## Ag2Zr2Ca (I4/mmm, no. 139)
GGA-PBEsol results
lowest zone-center optical phonon frequency (negative if imaginary): -55.84 cm-1